Computed values

formula & space group & case & theory & remark & result \\
\hline
orthorhombic Hf$_{3}$SiN & Cmcm & (110) facet, 6.4 Å thick film & DFT-HSE06 & - & density of states within about 0.2 eV of the Fermi level 0.436 states/eV per atom \\
monoclinic Mg$_{8}$Pt$_{2}$Ni & C2/m & (110) facet, 4.3 Å thick film & DFT-PBEsol & - & density of states within about 0.2 eV of the Fermi level 0.535 states/eV per atom \\
trigonal YScAu$_{2}$Ge$_{2}$ & P3m1 & - & DFT-PBEsol & - & density of states within about 0.2 eV of the Fermi level 0.291 states/eV per atom; shear modulus (Hill average) 52.80 GPa; Young's modulus (Hill average) 136.4 GPa; elastic constant C11 199.0 GPa; elastic constant C12 109.4 GPa; elastic constant C13 62.70 GPa \\
Mn3Pd7 & C2/m & (100) surface, 20.3 Å film & DFT (LDA) & not the ground state & density of states within about 0.2 eV of the Fermi level 0.797 states/eV per atom; spin polarisation near the Fermi level 3.33 %; largest spin moment on one atom 4.280 μB \\
orthorhombic Zr$_{2}$O & Pnnm & - & OFR2 & - & density of states within about 0.2 eV of the Fermi level 0.450 states/eV per atom \\
ZrTiTe3 & P21/m & (100) surface, 13.5 Å film & SCAN+rVV10 & - & density of states within about 0.2 eV of the Fermi level 0.763 states/eV per atom \\
rhombohedral Fe$_{2}$CoNi & R3m & (11$\bar{2}$0) facet, 4.9 Å thick film & HISS & doubtful: the cells may differ in a second way, such as a distortion that only some of them made, so their differences needn't come from the stated change & density of states within about 0.2 eV of the Fermi level 0.171 states/eV per atom; spin polarisation near the Fermi level 14.38 % \\
tetragonal NbRhAu & I4mm & (110) facet, 7.1 Å thick film & HISS & - & density of states within about 0.2 eV of the Fermi level 0.500 states/eV per atom \\
CaMgGa2Al & I-4m2 & (100) surface, 10.6 Å film & DFT-r2SCAN & - & density of states within about 0.2 eV of the Fermi level 0.353 states/eV per atom \\
hexagonal BaAuSn & P$\bar{6}$m2 & (11$\bar{2}$0) facet, 7.3 Å thick film & DFT-HSE06 & - & density of states within about 0.2 eV of the Fermi level 0.545 states/eV per atom \\
Ag$_{5}$Al & - & (11$\bar{2}$0) thin film, film thickness ~9 Å, {110}-oriented with respect to the parent cubic axes, Au in place of the outermost Ag & DFT-HSE06 & doubtful & density of states within about 0.2 eV of the Fermi level 0.314 states/eV per atom \\
YCuBi2 & P4/nmm & (100) surface, 6.7 Å film & DFT-PBEsol & - & density of states within about 0.2 eV of the Fermi level 0.464 states/eV per atom \\
trigonal CoNi$_{2}$Cu$_{2}$ & P$\bar{3}$m1 & (10$\bar{1}$0) facet, 8.6 Å thick film & DFT-r2SCAN & - & density of states within about 0.2 eV of the Fermi level 0.765 states/eV per atom; spin polarisation near the Fermi level -61.22 %; largest spin moment on one atom 2.055 μB \\
monoclinic PdBr$_{3}$ & C2/m & - & r2SCAN+D3(BJ) & - & density of states within about 0.2 eV of the Fermi level 0.915 states/eV per atom \\
monoclinic Y$_{2}$IrSi$_{2}$ & C2/m & (010) facet, 6.3 Å thick film & DFT-r2SCAN & - & density of states within about 0.2 eV of the Fermi level 0.708 states/eV per atom \\
tetragonal Ti$_{2}$Pd$_{2}$In & P4/mbm & (100) facet, 7.4 Å thick film & r2SCAN+SOC & - & density of states within about 0.2 eV of the Fermi level 1.035 states/eV per atom \\
epsilon-Fe2N-type W$_{2}$C & - & (11$\bar{2}$0) facet, 10.4 Å thick film & DFT-HSE06 & - & density of states within about 0.2 eV of the Fermi level 0.417 states/eV per atom \\
Ir3Rh & - & (0001) film, about 11 Å thick, with Cu for the outermost Ir & DFT-r2SCAN & - & density of states within about 0.2 eV of the Fermi level 1.076 states/eV per atom \\
Sc$_{3}$BiTe$_{2}$ & - & (001) thin film, ca. 12 Å thick, in the ordered crystal's own setting, outermost Te sites occupied by Se & mBEEF & - & density of states within about 0.2 eV of the Fermi level 0.823 states/eV per atom \\
tetragonal Y$_{5}$RuCu$_{4}$ & P4/mmm & - & rev-vdW-DF2 & - & density of states within about 0.2 eV of the Fermi level 0.643 states/eV per atom \\
cubic In$_{3}$Sn & Pm$\bar{3}$m & (111) facet, 10.8 Å thick film & r2SCAN+SOC & doubtful & density of states within about 0.2 eV of the Fermi level 0.503 states/eV per atom \\
orthorhombic Hf$_{2}$ZrCN$_{2}$ & Immm & (100) facet, 9.7 Å thick film & optB88-vdW & - & density of states within about 0.2 eV of the Fermi level 0.420 states/eV per atom \\
tetragonal SrSc$_{4}$Ni$_{5}$ & P4/mmm & - & DFT-HSE06 & - & density of states within about 0.2 eV of the Fermi level 0.480 states/eV per atom \\
WFePt2 & P4/mmm & - & MS-PBEl & - & density of states within about 0.2 eV of the Fermi level 0.493 states/eV per atom; mean Fermi velocity 5.165 10⁵ m/s; spin polarisation near the Fermi level -30.00 %; largest spin moment on one atom 3.158 μB \\